Crystal	Space group	Case	Theory	Remark	A_iso(¹⁷⁷Hf) [MHz]	Dipolar ¹⁷⁷Hf hyperfine coupling constant T (A∥ = a_iso + 2T) [MHz]
orthorhombic HfO2 (hafnia)	Pca21	substitutional Ti on the Hf site neighboring the H interstitial, charge -3, spin 1, about C1 symmetry, nucleus: Hf with 7 O at 2.05 to 2.22 Å, 3.46 Å from the atom with the most spin	DD-PBE0 on HSE06 geometries	hardly checked against measurements for such a metal; the electron may be partly the host's own; the isotropic part lacks core polarization	4.82	-0.15